Simulation summary

crystal; space group; case; theory; result; observed
HgLi₉; R3̄m; wavelength: 555, thickness: 10; PBEsol; "minimum plasma frequency over polarization directions 5.28 eV; principal plasma energy ratio ħω_p,mid/ħω_p,max 1; optical reflectivity at a wavelength of 555 nm 91 %; plasmonic FOM (−Re ε/Im ε) at 555 nm 6.20; L* value 96; color coordinate a* -4"; -
NaSbO2; C2/c; -; evGW0; calculated E_gap 3.28 eV; -
rocksalt CaSe; -; -; r2SCAN; heat of formation -2.33 eV per atom; formation enthalpy = -88 kcal/mol (298 K)
AlBiTe; R3̄m; -; r2SCAN+rVV10; "density 5.87 g cm⁻³; energy relative to the most stable decomposition products 50 meV per atom; cohesive energy (E_coh) 3.16 eV per atom"; -
Zn2GeSe4; I-42m; -; derived from a calculation of masses (PBEsol's bands fitted to HSE06's, with spin-orbit coupling); limited density-of-states mass md for electrons with the HSE06 hybrid functional 0.24 m_0; -
In₅IrTh; P4/mmm; -; PBEsol with the coupling to phonons; electronic heat capacity coefficient γel 13.01 mJ/(mol K²); -
LuN₆; P6₃/m; -; r2SCAN; heat of formation -0.16 eV per atom; -
CuHfTaSe5; Cmc21; -; r2SCAN+rVV10; mean atomic volume 23.7 Å3/atom; -